Calculated properties

[transition-state theory on r2SCAN+rVV10] bare platinum(111), reaction Ru(tmm)(CO)3 → Ru(tmm)(CO)2* + CO* (Ru(tmm)(CO)3 = tricarbonyl(trimethylenemethane)ruthenium) at a full inhibitor layer of ethanol (bound by EtOH → C2H5O* + ½ H2; 4.2 per nm²), supercell area 1.67 nm², p_gas = 10 Pa (remark: not checked against measurements; from a constrained structure, not a true saddle; the reference layer relaxed to a lower form; the top may be a constrained point on the way into the layer; with estimated vibrations): lg(r_net / s⁻¹) per site, competing pathways excluded, T = 150 °C = -16.1, lg(r_net / s⁻¹) per site, competing pathways excluded, T = 250 °C = -13.4, lg(r_net / s⁻¹) per site, competing pathways excluded, T = 350 °C = -11.5
[transition-state theory on rev-vdW-DF2//r2SCAN+rVV10] non-crystalline SiO₂ with 4.1 surface OH groups per square nanometer, reaction Ru(chd)(CO)3 → Ru(chd)(CO)2* + CO (Ru(chd)(CO)3 = tricarbonyl(1,3-cyclohexadiene)ruthenium), supercell area 1.45 nm², p_gas = 10 Pa (remark: this method missed its lab check on sticking probabilities; a lower path may exist; one patch of a glass that a learned potential made; the slab has a lower form; with estimated vibrations): lg(r_net / s⁻¹) per site, competing pathways excluded, T = 150 °C = -12.8, lg(r_net / s⁻¹) per site, competing pathways excluded, T = 250 °C = -10.4, lg(r_net / s⁻¹) per site, competing pathways excluded, T = 350 °C = -8.8, lg(r_net / s⁻¹) per site, competing pathways excluded, T = 450 °C = -7.6
[transition-state theory on rev-vdW-DF2//r2SCAN+rVV10] bare TiN(100), reaction [C6H5S]* + Ru(tmm)(CO)3 → [C6H5S]Ru(tmm)(CO)2* + CO (Ru(tmm)(CO)3 = tricarbonyl(trimethylenemethane)ruthenium) at a full inhibitor layer of benzenethiol (bound by PhSH → C6H5S* + ½ H2; 2.8 per nm²), less one molecule per cell,, 1.78 nm² cell, gas at 10 Pa (remark: not checked against measurements; an unconfirmed saddle; its electronic state is in doubt; with estimated vibrations): lg(r_net / s⁻¹) per site, competing pathways excluded, T = 150 °C = -11.4, lg(r_net / s⁻¹) per site, competing pathways excluded, T = 250 °C = -9.7, lg(r_net / s⁻¹) per site, competing pathways excluded, T = 350 °C = -8.5
[transition-state theory on HSE06-D3(BJ)//r2SCAN+rVV10] amorphous HfO2 with 6.7 OH per nm², reaction O-H* + HfCl4 → O-HfCl3* + HCl at a full inhibitor layer of butanethiol (bound by BuSH + OH* → C4H9S* + H2O; 3.3 per nm²), less one molecule per cell,, 1.19 nm² cell, gas at 10 Pa (remark: not checked against measurements; an unconfirmed saddle; one patch of a glass that a learned potential made; the separated products may be too high; with estimated vibrations): lg(r_net / s⁻¹) per site, competing pathways excluded, T = 150 °C = 2.0, lg(r_net / s⁻¹) per site, competing pathways excluded, T = 250 °C = 3.9, lg(r_net / s⁻¹) per site, competing pathways excluded, T = 350 °C = 4.1
[transition-state theory on rev-vdW-DF2//r2SCAN+rVV10] non-crystalline Al₂O₃ with 7.2 surface OH groups per square nanometer, reaction MoO2Br2 → MoO2Br* + Br* at a full inhibitor layer of bis(dimethylamino)dimethylsilane (bound by SiMe2(NMe2)2 + H* → SiC4H12N* + C2H7N; 1.8 per nm²), less one molecule per cell,, supercell area 1.11 nm², p_gas = 10 Pa (remark: not checked against measurements; one patch of a glass that a learned potential made; the product can fall back, so it assumes a further step that takes 1 s; the slab has a lower form; with estimated vibrations): lg(r_net / s⁻¹) per site, competing pathways excluded, T = 250 °C = -7.5, lg(r_net / s⁻¹) per site, competing pathways excluded, T = 400 °C = -9.0, lg(r_net / s⁻¹) per site, competing pathways excluded, T = 550 °C = -9.9
[transition-state theory on optB88-vdW//r2SCAN+rVV10] bare tungsten(110), reaction Mo(CO)6 → Mo(CO)6* (between the inhibitors) at a full inhibitor layer of isopropanol (bound by iPrOH → C3H7O* + ½ H2; 4.0 per nm²), supercell area 1.48 nm², p_gas = 10 Pa (remark: not checked against measurements; from a constrained structure, not a true saddle; the inhibitors move aside, over an unknown barrier; the top may be a constrained point on the way into the layer; with estimated vibrations): lg(r_net / s⁻¹) per site, competing pathways excluded, T = 150 °C = -13.2, lg(r_net / s⁻¹) per site, competing pathways excluded, T = 250 °C = -11.1, lg(r_net / s⁻¹) per site, competing pathways excluded, T = 350 °C = -9.6
[transition-state theory on r2SCAN+rVV10] bare ruthenium(0001), reaction MoO2Cl2 → MoO2Cl2* (between the inhibitors) at a full inhibitor layer of trimethoxy(propyl)silane (bound by Si(nPr)(OMe)3 → SiC6H15O3* + ½ H2; 1.9 per nm²), supercell area 1.57 nm², p_gas = 10 Pa (remark: not checked against measurements; from a constrained structure, not a true saddle; the adsorbed precursor is ionized, so this holds only at about one per cell; the inhibitors move aside, over an unknown barrier; the product can fall back, so it assumes a further step that takes 1 s; the top may be a constrained point on the way into the layer; with estimated vibrations): lg(r_net / s⁻¹) per site, competing pathways excluded, T = 250 °C = 3.7, lg(r_net / s⁻¹) per site, competing pathways excluded, T = 400 °C = 1.3, lg(r_net / s⁻¹) per site, competing pathways excluded, T = 550 °C = -1.4
[transition-state theory on optB88-vdW//r2SCAN+rVV10] non-crystalline Ta₂O₅ with 4.7 surface OH groups per square nanometer, reaction [C2H5O]* + MoO2Cl2 → Cl* + [C2H5O]MoO2Cl at a full inhibitor layer of ethanol (bound by EtOH + OH* → C2H5O* + H2O; 4.7 per nm²), less one molecule per cell,, supercell area 1.27 nm², p_gas = 10 Pa (remark: not checked against measurements; in the adsorbed product the ligand only bridges to the surface; no saddle was found; one patch of a glass that a learned potential made; the products lie above the transition state; the slab has a lower form; with estimated vibrations): lg(r_net / s⁻¹) per site, competing pathways excluded, T = 250 °C = 3.6, lg(r_net / s⁻¹) per site, competing pathways excluded, T = 400 °C = 3.7, lg(r_net / s⁻¹) per site, competing pathways excluded, T = 550 °C = 3.4
[transition-state theory on optB88-vdW//r2SCAN+rVV10] bare molybdenum(110), reaction Mo(NtBu)2(NMe2)2 → Mo(NtBu)2(NMe2)* + NMe2* (Mo(NtBu)2(NMe2)2 = bis(tert-butylimido)bis(dimethylamido)molybdenum) at a full inhibitor layer of 3-hexyne (bound by hexyne → C6H9* + ½ H2; 3.3 per nm²), supercell area 1.54 nm², p_gas = 10 Pa (remark: not checked against measurements; from a constrained structure, not a true saddle; its electronic state is in doubt; the final products' energy is unknown; with estimated vibrations): lg(r_net / s⁻¹) per site, competing pathways excluded, T = 150 °C = -40.6, lg(r_net / s⁻¹) per site, competing pathways excluded, T = 250 °C = -34.3, lg(r_net / s⁻¹) per site, competing pathways excluded, T = 350 °C = -30.0
[transition-state theory on rev-vdW-DF2//r2SCAN+rVV10] NH₂/NH-terminated amorphous Si₃N₄ (4.3 NH₂/nm², 4.3 NH/nm²), reaction Ru(tmm)(CO)3 → Ru(tmm)(CO)2* + CO (Ru(tmm)(CO)3 = tricarbonyl(trimethylenemethane)ruthenium) at a full inhibitor layer of 2,2,6,6-tetramethyl-3,5-heptanedione (enol) (bound by Hthd + NH2* → C11H19O2* + NH3; 1.7 per nm²), supercell area 1.16 nm², p_gas = 10 Pa (remark: not checked against measurements; from a constrained structure, not a true saddle; its edge-sharing tetrahedra may be unusually reactive; one patch of a glass that a learned potential made; the final products' energy is unknown; the slab has a lower form; with estimated vibrations): lg(r_net / s⁻¹) per site, competing pathways excluded, T = 150 °C = -58.7, lg(r_net / s⁻¹) per site, competing pathways excluded, T = 250 °C = -47.5, lg(r_net / s⁻¹) per site, competing pathways excluded, T = 350 °C = -39.9
[transition-state theory on r2SCAN+rVV10] amorphous Si₂N₂O surface terminated with 1.7 NH₂, 3.4 OH and 3.4 NH groups per nm², reaction N-H* + Hf(NEtMe)4 → N-Hf(NEtMe)3* + HNEtMe (Hf(NEtMe)4 = tetrakis(ethylmethylamido)hafnium), supercell area 1.18 nm², p_gas = 10 Pa (remark: this method missed its lab check on sticking probabilities; crowded by its periodic images; its edge-sharing tetrahedra may be unusually reactive; one patch of a glass that a learned potential made; the slab has a lower form; with estimated vibrations): lg(r_net / s⁻¹) per site, competing pathways excluded, T = 150 °C = 1.4, lg(r_net / s⁻¹) per site, competing pathways excluded, T = 250 °C = -0.8, lg(r_net / s⁻¹) per site, competing pathways excluded, T = 350 °C = -2.2, lg(r_net / s⁻¹) per site, competing pathways excluded, T = 450 °C = -3.2
[transition-state theory on r2SCAN+rVV10] Cu₂O(100) with 5.6 bridging OH/nm² (model of native copper oxide), reaction O-H* + Mo(NtBu)2(NMe2)2 → O-Mo(NtBu)(NHtBu)(NMe2)2* (Mo(NtBu)2(NMe2)2 = bis(tert-butylimido)bis(dimethylamido)molybdenum), supercell area 1.43 nm², p_gas = 10 Pa (remark: this method missed its lab check on sticking probabilities; a higher saddle may lie on the way; an unconfirmed saddle; from a constrained structure, not a true saddle; the product can fall back, so it assumes a further step that takes 1 s; with estimated vibrations): lg(r_net / s⁻¹) per site, competing pathways excluded, T = 150 °C = 0.7, lg(r_net / s⁻¹) per site, competing pathways excluded, T = 250 °C = -3.1, lg(r_net / s⁻¹) per site, competing pathways excluded, T = 350 °C = -5.7, lg(r_net / s⁻¹) per site, competing pathways excluded, T = 450 °C = -7.6
[transition-state theory on optB88-vdW//r2SCAN+rVV10] (NH₂ + H)/Si(100)-(2×1) (1 NH₂ and 1 H per dimer, all NH₂ on the same side of the row), reaction Si-H* + SiMe3(NMe2) → Si-NMe2* + SiHMe3 (SiMe3(NMe2) = (dimethylamino)trimethylsilane), supercell area 1.18 nm², p_gas = 10 Pa (remark: r2SCAN+rVV10 missed its lab check on sticking probabilities; a higher saddle may lie on the way; an unconfirmed saddle; from a constrained structure, not a true saddle; with estimated vibrations): lg(r_net / s⁻¹) per site, competing pathways excluded, T = 150 °C = -14.8, lg(r_net / s⁻¹) per site, competing pathways excluded, T = 250 °C = -12.7, lg(r_net / s⁻¹) per site, competing pathways excluded, T = 350 °C = -11.2, lg(r_net / s⁻¹) per site, competing pathways excluded, T = 450 °C = -10.1
[transition-state theory on r2SCAN+rVV10] bare copper(111), reaction [C2H5O]* + Hf(OtBu)4 → OtBu* + [C2H5O]Hf(OtBu)3 (Hf(OtBu)4 = tetrakis(tert-butoxo)hafnium) at a full inhibitor layer of ethanol (bound by EtOH → C2H5O* + ½ H2; 4.7 per nm²), less one molecule per cell,, supercell area 1.48 nm², p_gas = 10 Pa (remark: not checked against measurements; from a constrained structure, not a true saddle; with estimated vibrations): lg(r_net / s⁻¹) per site, competing pathways excluded, T = 150 °C = -8.7, lg(r_net / s⁻¹) per site, competing pathways excluded, T = 250 °C = -7.9, lg(r_net / s⁻¹) per site, competing pathways excluded, T = 350 °C = -7.3
[transition-state theory on HSE06-D3(BJ)//r2SCAN+rVV10] non-crystalline TiO₂ with 4.1 surface OH groups per square nanometer, reaction O-[C4H12NSi]* + MoCl5 → O-MoCl4* + [C4H12NSi]Cl* at a full inhibitor layer of bis(dimethylamino)dimethylsilane (bound by SiMe2(NMe2)2 + H* → SiC4H12N* + C2H7N; 2.0 per nm²), less one molecule per cell,, supercell area 1.46 nm², p_gas = 10 Pa (remark: not checked against measurements; an unconfirmed saddle; one patch of a glass that a learned potential made; the product can fall back, so it assumes a further step that takes 1 s; with estimated vibrations): lg(r_net / s⁻¹) per site, competing pathways excluded, T = 250 °C = -5.2, lg(r_net / s⁻¹) per site, competing pathways excluded, T = 400 °C = -5.5, lg(r_net / s⁻¹) per site, competing pathways excluded, T = 550 °C = -7.0